At the r²SCAN level, Ge2Ni3PtSi2 (space group Pm, #6) (uniaxial strain ∥ [010]: +1%) shows a mean atomic volume of 13.5 A^3/atom.